First-principles data

## trigonal GaBP2 (P3m1)
MACE-MPA-0 (machine-learned potential) results
elastic stiffness c44: 45.62 GPa
Poisson's ratio (Hill): 0.288
empirical-model Hv: 6.975 GPa
polycrystalline P-wave velocity: 6.420 km s⁻¹
polycrystalline transverse sound velocity: 3.504 km s⁻¹
θD from elastic constants: 464.4 K

## monoclinic SrZrNi4P4 (C2/m), -1.5% biaxial strain parallel to (100)
DFT (PBEsol) results
lattice parameter a: 10.17 Å
unit-cell parameter b: 3.753 Å
lattice parameter c: 7.562 Å
crystallographic density Dx: 6.652 g/cm3
mean nearest-neighbor separation: 2.335 Å
minimum first-shell coordination distance d_min of Sr: 2.932 Å

## hexagonal TiSiC2 (P6_3mc), +1.5% biaxial strain parallel to (0001)
DFT (PBE) results
remark: doubtful
directionally averaged hole effective mass (harmonic mean): 0.767 m_e

## TiRuO4 (Cmmm), +3% biaxial strain in the (100) plane
DFT-LDA results
net magnetic moment μ: 0.14 μ_B/atom

## orthorhombic ZrSi4Ge5 (Imm2)
SevenNet-0 (machine-learned potential) results
atomic volume: 23.1 A^3/atom

## tetragonal Ti2MnCo (P4/mmm)
DFT (r2SCAN) results
net magnetic moment μ: 0.06 μ_B/atom

## cubic Mo4AlSe8 (F-43m)
DFT (PBEsol) results
remark: doubtful: the average over energy may be far from the value at the Fermi level itself, and can even change the other way
DOS within ~0.4 eV of EF: 0.377 states/eV per atom
spin polarization near the Fermi level: -20.07 %

## W2Mo2S5Te3 (Cm), -0.75% biaxial strain in the (010) plane
PBE+D3(BJ) results
calculated electronic band gap: 0.95 eV

## orthorhombic Nb3MoO8 (Cmmm), -3% biaxial strain parallel to (100)
WC results
net magnetic moment μ: 0.16 μ_B/atom

## orthorhombic In3N2As (Imm2)
DFT (PBE) results
remark: doubtful: it includes the strain energy of another functional's geometry
E_f: 0.12 eV per atom

## cubic sodium hexafluoroindate (Na3InF6) (Fm-3m)
DFT (PBEsol) results
atomic volume: 15.1 A^3/atom

## tetragonal ordered In0.2Ga0.8P (I-4)
DFT-LDA results
calculated electronic band gap: 1.44 eV

## trigonal ordered Sn0.5Ge0.5 (P3m1), -2.4% biaxial strain parallel to (0001)
DFT (PBEsol) results
DOS within ~0.2 eV of EF: 0.147 states/eV per atom
strain energy: 11.15 meV/atom
mean in-plane stress (negative in compression): -2.578 GPa

## trigonal Ga2S2Se (P-3m1), at 4 GPa
RPBE+D3 results
calculated electronic band gap: 0.00 eV

## orthorhombic CuBiS2 (Amm2)
DFT (PBE) results
calculated electronic band gap: 0.00 eV
experiment: CuBiS2 (Pnma): band gap = 1.65 eV

## tetragonal InBAs2 (P-4m2), +1.5% biaxial strain parallel to (001)
PET-OMAD-S (machine-learned potential) results
strain energy: 2.150 meV/atom
mean in-plane stress (negative in compression): 1.361 GPa

## trigonal WHf3S4Te4 (P3m1)
rVV10 results
crystallographic density Dx: 7.509 g/cm3
mean nearest-neighbor separation: 2.726 Å
lattice parameter a: 3.589 Å
lattice parameter c: 26.92 Å
Hf-site bond length averaged over the 6 nearest neighbours: 2.789 Å

## orthorhombic CaPbZr2O6 (Amm2)
HSE06@PBE results
calculated electronic band gap: 4.38 eV

## FeSi-type RuSi (P213)
DFT (r2SCAN) results
crystallographic density Dx: 8.219 g/cm3
mean nearest-neighbor separation: 2.380 Å
lattice parameter a: 4.708 Å
Ru-site bond length averaged over the 13 nearest neighbours: 2.694 Å
experiment: density = 8.25 g/cm³ (FeSi type), a = 4.73 Å (FeSi type (B20))

## Sc5AlN6 (C2/m)
DFT (PBEsol) results
remark: doubtful: the gap is so narrow that the bands may be crossed or inverted
calculated smallest valence-to-conduction band gap at the same k-point: 0.130 eV

## orthorhombic ordered Sn0.25Ge0.25Si0.5O2 (Cmm2), -2% [100] uniaxial strain
DFT (PBE) results
lattice parameter a: 6.081 Å
unit-cell parameter b: 6.334 Å
lattice parameter c: 5.852 Å
crystallographic density Dx: 5.532 g/cm3
mean nearest-neighbor separation: 1.825 Å
minimum first-shell coordination distance d_min of Si: 1.775 Å

## trigonal Al6P5As (P3m1), (0001) biaxial strain, ε∥ = +2%, ε⊥ = 0
DFT (PBEsol) results
remark: without LO-TO splitting
highest optical phonon frequency at Γ: 456 1/cm

## monoclinic ordered Si0.5Ge0.5 (Cm), +2.4% [010] uniaxial strain
rVV10 results
directionally averaged hole effective mass (harmonic mean): 0.129 m_e

## Nb3V2CN4 (Amm2), +4.5% biaxial strain in the (010) plane, other dimensions held
DFT (r2SCAN) results
DOS within ~0.2 eV of EF: 0.430 states/eV per atom
strain energy: 91.85 meV/atom
mean in-plane stress (negative in compression): 29.58 GPa

## trigonal PbReSe4 (P3m1), at 0.5 GPa
rev-vdW-DF2 results
DOS within ~0.2 eV of EF: 0.770 states/eV per atom
spin polarization near the Fermi level: 15.48 %
largest atomic spin magnetic moment: 0.736 Bohr magnetons

## K2TiMoO6 (P4/mmm), at 20 GPa
DFT (r2SCAN) results
atomic volume: 11.0 A^3/atom

## tetragonal Sr2Hf2O5Te (I422)
DFT (r2SCAN) results
atomic volume: 16.7 A^3/atom

## orthorhombic CdSbSnBr (Pmmn), +1.5% [010] uniaxial strain
DFT (PBEsol) results
atomic volume: 27.4 A^3/atom

## InB3Sb4 (Pm)
DFT (PBE) results
DOS within ~0.2 eV of EF: 0.156 states/eV per atom

## trigonal AlSc2N3 (P-3m1)
DFT (PBE) results
remark: without LO-TO splitting
highest optical phonon frequency at Γ: 686 1/cm

## monoclinic ordered HfNbSi1.5Ge0.5 (Pm)
SevenNet-l3i5 (machine-learned potential) results
frequency of the lowest Γ-point optical mode (negative values denote imaginary frequencies): 91.84 1/cm

## monoclinic VSn2NbSe8 (P2/m)
PBE+D3(BJ) results
E_f: -0.49 eV per atom